DFT results

With PBEsol on HSE06 geometries, we obtain for Fe_Ga–S_N in gallium nitride (GaN) (charge 0, spin 2, about Cs symmetry, nucleus: Ga with 4 N at 1.95 to 1.96 Å, 4.76 Å from the atom with the most spin) (remark: the isotropic part lacks core polarization) an A_iso(⁶⁹Ga) of 15.6 MHz and an anisotropic part (A∥ − a_iso)/2 of the ⁶⁹Ga hyperfine interaction of 1.02 MHz. With r2SCAN on HSE06 geometries, we obtain for S_O in β-gallium oxide (charge +1, spin 1/2, on the O site with 3 Ga at a mean 1.91 Å, about C1 symmetry, nucleus: Ga with 4 O at 1.82 to 1.87 Å, 2.98 Å from the atom with the most spin) (remark: this charge is never the stable one; the isotropic part lacks core polarization; in a test radical the isotropic part was over 25% off the all-electron value) an A_iso(⁶⁹Ga) of -36.0 MHz and an anisotropic part (A∥ − a_iso)/2 of the ⁶⁹Ga hyperfine interaction of -0.96 MHz.